orthorhombic ScGeSe₃ (Cmc2₁, no. 36) (ε_biax = +1% in the (010) plane, all other strains zero) was studied in rVV10, where its density of states within about 0.2 eV of the Fermi level equals 0.346 states/eV per atom, its energy relative to the unstrained cell equals 1.793 meV/atom and its mean in-plane stress, positive in tension equals 1.126 GPa.